DFT results

HSE06 gives a rhodium atom occupying a hafnium lattice site in ordered Hf0.5Zr0.5O2 [P-1] (ordered alloy) a 300 K emission peak width (FWHM) for capture of a CBM electron by the 0 charge state of 0.61 eV.
HSE06 predicts that an iridium atom occupying an aluminum lattice site in monoclinic ordered Ga0.125Al0.875N [Cm] (ordered compound, not a random alloy, Wyckoff site 4b, 4 × N at d_avg = 1.89 Å) has a 300 K emission peak width (FWHM) for capture of a CBM electron by the +1 charge state of 0.60 eV.
DD-RSH-CAM gives C on In's site in InAl3As4 [P-43m] (an ordered alloy) (remark: this method missed its lab check on levels) a photoluminescence linewidth at 300 K for recombination of a valence-band hole with the defect in charge state 0 of 0.26 eV.
HSE06 predicts that a rhodium atom occupying a magnesium lattice site in rutile MgF2 has a 300 K emission peak width (FWHM) for capture of a CBM electron by the +1 charge state of 1.01 eV.
DD-RSH-CAM gives a silver atom occupying a boron lattice site in zincblende BP [F-43m] a photoluminescence linewidth at 300 K for recombination of a valence-band hole with the defect in charge state -1 of 0.22 eV.